Calculated properties

Q: What does PBEsol on HSE06 geometries give for a pair made of Fe in an interstitial position and substitutional In in diamond cubic silicon (charge +1, spin 2, about Cs symmetry, nucleus: Si with 3 Si at 2.34 to 2.38 Å, 1 Fe at 2.41 Å and 1 In at 2.65 Å, 2.41 Å from the atom with the most spin, mean of 2 alike) (remark: another electronic state than HSE06's; not a gapped ground state in this method)?
A: The Voronoi spin population of the atom is 0.147 electrons.